Computed values

Formula; Symmetry; Method; Computed E_g [eV]; measured
YSc₂InN₄; P2/m, monoclinic; DFT-HSE06; 1.86; -
RbCaF₃; P4/mbm, tetragonal; r²SCAN+D3(BJ)-ATM; 7.56; RbCaF3 (Pm-3m): band gap 10.9 eV